Within DFT-PBEsol, Pd2SiO4 in Fd-3m is found to have a DOS near EF (about ±0.4 eV) of 1.032 states/eV per atom. Within DFT-PBEsol, Mg2Cu in P6222 (uniaxially strained by +2% along [1-100]) is found to have a DOS near EF (about ±0.4 eV) of 0.330 states/eV per atom, an E_strained − E_unstrained of 1.345 meV/atom and a uniaxial stress (tension positive) of 1.407 GPa. ordered WVSe1.5Te2.5 in P3m1 (ferromagnetically ordered) was studied in DFT (LDA), where its DOS near EF (about ±0.4 eV) equals 0.444 states/eV per atom, its spin polarisation of the electronic states near the Fermi level equals -17.08 % and its maximum local spin moment equals 0.651 Bohr magnetons. NiIn2S4 in Fd-3m (-2.25% uniaxial strain along [111], other dimensions held) was studied in DFT-PBEsol, where its DOS near EF (about ±0.4 eV) equals 0.670 states/eV per atom, its spin polarisation of the electronic states near the Fermi level equals -19.31 %, its maximum local spin moment equals 0.583 Bohr magnetons, its E_strained − E_unstrained equals 3.873 meV/atom and its uniaxial stress (tension positive) equals -2.851 GPa. CsW2Se6 in Fd-3m was studied in LAK (remark: doubtful), where its DOS near EF (about ±0.4 eV) equals 0.535 states/eV per atom. Within DFT-PBE, Hf2ZrNbSe8 in P-4m2 (remark: doubtful) is found to have a DOS near EF (about ±0.4 eV) of 0.363 states/eV per atom. AlTaSe4 in P-6m2 (at the lattice parameters of AlTaS4) was studied in PBE+rVV10L, where its DOS near EF (about ±0.4 eV) equals 0.565 states/eV per atom. Within DFT-PBEsol, IrPtSi2 in Pmm2 is found to have a DOS near EF (about ±0.4 eV) of 0.338 states/eV per atom. Ti8CN3 in C222 (+2.4% biaxial strain in the (001) plane) was studied in DFT-PBEsol, where its DOS near EF (about ±0.4 eV) equals 0.514 states/eV per atom, its E_strained − E_unstrained equals 12.78 meV/atom and its direction-averaged in-plane stress σip (positive for tension) equals 6.848 GPa. Within rev-vdW-DF2, ordered MoSe0.75Te1.25 in Pm is found to have a DOS near EF (about ±0.4 eV) of 0.337 states/eV per atom. Within r2SCAN+D3(BJ), ordered NbS0.75SeTe0.25 in P3m1 is found to have a DOS near EF (about ±0.4 eV) of 0.726 states/eV per atom. Co2PAs2Cl in P21 (strained +1.2% in shear between [001] and [010]) was studied in DFT-PBE (remark: doubtful: the average over energy may be far from the value at the Fermi level itself, and can even change the other way), where its DOS near EF (about ±0.4 eV) equals 0.339 states/eV per atom.